Be<sub>4</sub>TeS<sub>3</sub> (102) [I-42m] was studied in r2SCAN+rVV10, where its surface energy σ equals 0.67 J m-2.